r2SCAN with semicore states run on a-InGaZnO4 (low density, 5.24 g/cc), O atom (bonded to 2 Ga and 1 Zn at 1.81 to 1.97 Å), defect-free, quenched sample 3 (remark: such values missed their lab check; a learned potential made the glass) finished: C_Q(¹⁷O) = 5.19 MHz